Q: What does r2SCAN give for Mg diffusion along the fcc-Al (001) Σ5 twist grain boundary (remark: this method missed its lab check)?
A: The relative stability of substitutional Mg (energy above the lowest-energy Mg state there) is 0.00 eV, the energy difference between the substitutional Mg–vacancy pair on Al sites and the most stable state of Mg there is 0.44 eV and the relative stability of the Mg interstitial/interstitialcy (energy above the lowest-energy Mg state there) is 1.10 eV.